DFT results

r2SCAN predicts that V_O near the a-SiO$_{2}$/a-InGaZnO$_{4}$ interface (5.5 Å into the amorphous SiO2 from interface 1, total charge 0, reaction: Si-Si + H2 → Si-H + H-Si) (remark: one path at one site in one model; may include a change elsewhere in the stack; not checked against measurements) has a barrier for the forward reaction of 2.24 eV, an E$_{a}$,rev of 2.64 eV and a reaction energy ΔE$_{r}$ (E$_{FS}$ − E$_{IS}$) of -0.40 eV.
HSE06 predicts that a C dangling bond (backed by three Si) near the interface of SiO2 on the polar faces of 4H-SiC (0.8 Å into the 4H-SiC from interface 2, the C face, (000-1), of 4H-SiC against SiO2, total charge 0, reaction: C-H → bare C + H in a nearby bond) (remark: one path at one site in one model; this method missed its lab check) has a barrier for the forward reaction of 3.64 eV, an E$_{a}$,rev of 0.16 eV and a reaction energy ΔE$_{r}$ (E$_{FS}$ − E$_{IS}$) of 3.48 eV.
RPBE predicts that a near-interface N dangling bond back-bonded to three Ga for Si$_{3}$N$_{4}$ on polar GaN faces (1.0 Å into the GaN from interface 2, the N face, (000-1), of GaN against Si3N4, total charge 0, reaction: among the atoms of N• + H2, a step that breaks N-Si and forms N-H and Si-N) (remark: one path at one site in one model; a more direct path may be much lower; not checked against measurements) has a barrier for the forward reaction of 0.97 eV.
HSE06 gives non-defect O atom near the interface of a-InGa$_{3}$Zn$_{2}$O$_{8}$ with an a-HfO$_{2}$ overlayer (0.9 Å into the amorphous HfO2 from interface 2, total charge +1, reaction: O-H → H on another O, sought towards the channel's middle) (remark: one path at one site in one model; the reactants have a lower arrangement; not checked against measurements) a barrier for the forward reaction of 0.52 eV and a reaction energy ΔE$_{r}$ (E$_{FS}$ − E$_{IS}$) of -0.20 eV.
HSE06 gives V_O near the a-HfO$_{2}$/a-InGaZn$_{4}$O$_{7}$ interface (0.6 Å into the amorphous InGaZn4O7 from interface 1, total charge +2, reaction: H in the O vacancy + H on a nearby anion → the vacancy + H2) (remark: one path at one site in one model; not checked against measurements) a barrier for the forward reaction of 0.85 eV.
r2SCAN gives a Si dangling bond (backed by three N) near the interface of Si3N4 on the polar faces of Al0.25Ga0.75N (5.1 Å into the amorphous Si3N4 from interface 2, the N face, (000-1), of Al0.25Ga0.75N against Si3N4, total charge 0, reaction: Si• + HF → Si-F + H) (remark: one path at one site in one model; the start was held apart, and is no minimum; a higher saddle may be missing; more than one step, with one saddle converged; the path dips below its start; not checked against measurements) a barrier for the forward reaction of 0.15 eV.
r2SCAN gives a near-interface N dangling bond back-bonded to three Ga for SiO$_{2}$ on polar Al$_{0.25}$Ga$_{0.75}$N faces (1.0 Å into the Al0.25Ga0.75N from interface 2, the N face, (000-1), of Al0.25Ga0.75N against SiO2, total charge 0, reaction: N• + H2 → N-H + H) (remark: one path at one site in one model; not checked against measurements) a barrier for the forward reaction of 0.37 eV, an E$_{a}$,rev of 0.87 eV and a reaction energy ΔE$_{r}$ (E$_{FS}$ − E$_{IS}$) of -0.49 eV.
HSE06 predicts that a silicon dangling bond back-bonded to three oxygen atoms near the interface of SiO$_{2}$ with Si$_{0.75}$Ge$_{0.25}$(001) coherently strained to Si (3.6 Å into the amorphous SiO2 from interface 2, total charge 0, reaction: Si• + HCl → Si-Cl + H) (remark: one path at one site in one model; the released atom ends up bonded, not free; an end point may not be fully relaxed; not checked against measurements) has a barrier for the forward reaction of 0.41 eV, an E$_{a}$,rev of 1.70 eV and a reaction energy ΔE$_{r}$ (E$_{FS}$ − E$_{IS}$) of -1.29 eV.
HISS predicts that Si dangling bond with two Si and one O back bonds near the Si(001)/HfO$_{2}$ interface (0.6 Å into the Si from interface 2, the lower (001) face of Si against HfO2, total charge 0, reaction: Si-H → H in one of that atom's back bonds) (remark: one path at one site in one model; the same calculation in HSE06 missed its lab check) has a barrier for the forward reaction of 2.29 eV, an E$_{a}$,rev of 0.18 eV and a reaction energy ΔE$_{r}$ (E$_{FS}$ − E$_{IS}$) of 2.11 eV.
r2SCAN gives a Si dangling bond (backed by three Si, a model of the Pb1 centre) near the interface of Si(001) surface covered with Si$_{4}$O$_{5}$N$_{2}$ (1.0 Å into the Si from interface 2, total charge 0, reaction: Si-H + HF → Si-F + H2) (remark: one path at one site in one model; not checked against measurements) a barrier for the forward reaction of 1.32 eV, an E$_{a}$,rev of 1.83 eV and a reaction energy ΔE$_{r}$ (E$_{FS}$ − E$_{IS}$) of -0.50 eV.
r2SCAN+rVV10 gives a near-interface Si dangling bond backed by three Si, Al$_{2}$O$_{3}$ on Si(001) (0.9 Å into the Si from interface 1, the upper (001) face of Si against Al2O3, total charge 0, reaction: Si-H + H′2 → Si-H′ + HH′) (remark: one path at one site in one model; more than one step, with one saddle converged; the same calculation in HSE06 missed its lab check) a barrier for the forward reaction of 1.61 eV and an E$_{a}$,rev of 1.61 eV.
HISS predicts that a regular Si-O bond near the interface of HfO2/SiO2 on Si(001) (1.7 Å into the amorphous SiO2 from interface 1, the upper (001) face of Si against SiO2, total charge 0, reaction: among the atoms of Si-O + H2O, a step that breaks Hf-O and O-H and forms O-H and Si-O) (remark: one path at one site in one model; a more direct path may be much lower; an end point may not be fully relaxed; not checked against measurements) has a barrier for the forward reaction of 3.19 eV and an E$_{a}$,rev of 0.66 eV.
r2SCAN gives regular Ga-O bond near the a-Al$_{2}$O$_{3}$/a-InGaZnO$_{4}$ interface (2.3 Å into the amorphous InGaZnO4 from interface 1, total charge 0, reaction: among the atoms of Ga-O + HF, a step that breaks Ga-O and O-H and forms O-H) (remark: one path at one site in one model; a more direct path may be much lower; not checked against measurements) a barrier for the forward reaction of 0.46 eV and an E$_{a}$,rev of 0.62 eV.
HSE06 predicts that a Si dangling bond (backed by three Si, a centre of the Pb family) near the interface of SiO$_{2}$ on Si(001), model 2 (1.2 Å into the Si from interface 2, total charge 0, reaction: Si-H + H2O → Si-OH + H2) (remark: one path at one site in one model; a route with other bond changes is lower; not checked against measurements) has a barrier for the forward reaction of 1.89 eV and an E$_{a}$,rev of 2.11 eV.
HISS predicts that V_N near the interfaces of SiO$_{2}$ on polar-terminated GaN (5.9 Å into the GaN from interface 2, the N face, (000-1), of GaN against SiO2, total charge +2, reaction: H in the N vacancy → the vacancy + H on a nearby anion) (remark: one path at one site in one model; not checked against measurements) has a barrier for the forward reaction of 2.53 eV, an E$_{a}$,rev of 1.48 eV and a reaction energy ΔE$_{r}$ (E$_{FS}$ − E$_{IS}$) of 1.05 eV.
r2SCAN predicts that regular Al-O bond near the a-Al$_{2}$O$_{3}$/a-In$_{3}$GaZn$_{2}$O$_{8}$ interface (2.8 Å into the amorphous Al2O3 from interface 2, total charge 0, reaction: among the atoms of Al-O + HF, a step that breaks O-Al, Al-O, Al-O and O-H and forms Al-O, Al-O and O-H) (remark: one path at one site in one model; a more direct path may be much lower; an end point may not be fully relaxed; more than one step, with one saddle converged; not checked against measurements) has a barrier for the forward reaction of 0.55 eV and an E$_{a}$,rev of 0.96 eV.
r2SCAN predicts that a Si dangling bond (backed by two Si and one Ge, a centre of the Pb family) near the interface of SiO$_{2}$ on biaxially strained Si$_{0.5}$Ge$_{0.5}$(001) (in-plane lattice constant of Si) (0.9 Å into the Si0.5Ge0.5 from interface 1, total charge +1, reaction: Si-H + H on an anion → bare Si + H2) (remark: one path at one site in one model; the reactants have a lower arrangement; a lower spin state wasn't relaxed; the same calculation in HSE06 missed its lab check) has a barrier for the forward reaction of 0.51 eV and a reaction energy ΔE$_{r}$ (E$_{FS}$ − E$_{IS}$) of 0.10 eV.
r2SCAN gives a regular O atom near the interface of amorphous Al2O3 on ZnO(11-20) (5.3 Å into the amorphous Al2O3 from interface 1, total charge +1, reaction: O-H → H on another O, sought towards the channel's middle) (remark: one path at one site in one model; may include a change elsewhere in the stack; not checked against measurements) a barrier for the forward reaction of 1.11 eV, an E$_{a}$,rev of 1.01 eV and a reaction energy ΔE$_{r}$ (E$_{FS}$ − E$_{IS}$) of 0.10 eV.
HSE06 gives Ge dangling bond with two Ge and one O back bonds near the Ge(001)/Al$_{2}$O$_{3}$ interface (0.3 Å into the Ge from interface 2, the lower (001) face of Ge against Al2O3, total charge +1, reaction: among the atoms of Ge-H + H in a bond of the channel, a step that breaks Ge-H, Ge-H, Ge-H and O-Al and forms Ge-H, Ge-Ge and O-H) (remark: one path at one site in one model; a more direct path may be much lower; not checked against measurements) a barrier for the forward reaction of 0.34 eV and an E$_{a}$,rev of 2.57 eV.
HSE06 predicts that an O vacancy near the amorphous-Al$_{2}$O$_{3}$/bixbyite-In$_{2}$O$_{3}$(001) interface (5.2 Å into the amorphous Al2O3 from interface 1, total charge 0, reaction: the O vacancy + H2 → 2 H on its cations) (remark: one path at one site in one model; not checked against measurements) has a barrier for the forward reaction of 0.80 eV, an E$_{a}$,rev of 2.25 eV and a reaction energy ΔE$_{r}$ (E$_{FS}$ − E$_{IS}$) of -1.45 eV.
r2SCAN+rVV10 gives regular Hf-O bond near the a-HfO$_{2}$/a-SiO$_{2}$ interface (2.1 Å into the amorphous HfO2 from interface 1, total charge 0, reaction: Hf-O + HF → Hf-F + H-O) (remark: one path at one site in one model; not checked against measurements) a barrier for the forward reaction of 1.12 eV, an E$_{a}$,rev of 0.06 eV and a reaction energy ΔE$_{r}$ (E$_{FS}$ − E$_{IS}$) of 1.06 eV.
HISS gives an N dangling bond (backed by two Si) near the interface of Si2N2O on Si(001) (0.9 Å into the amorphous Si2N2O from interface 1, total charge +1, reaction: N-H + H in a bond of the channel → bare N + H2) (remark: one path at one site in one model; a route with other bond changes is lower; an end point may not be fully relaxed; more than one step, with one saddle converged; the path dips below its start; not checked against measurements) a barrier for the forward reaction of 1.89 eV.
RPBE gives regular Al-O bond near the a-Al$_{2}$O$_{3}$/a-InGa$_{3}$Zn$_{2}$O$_{8}$ interface (0.1 Å into the amorphous InGa3Zn2O8 from interface 1, total charge 0, reaction: among the atoms of Al-O + H2, a step that breaks In-O and H-H and forms In-H, Zn-O and O-H) (remark: one path at one site in one model; a more direct path may be much lower; not checked against measurements) a barrier for the forward reaction of 0.96 eV and an E$_{a}$,rev of 0.03 eV.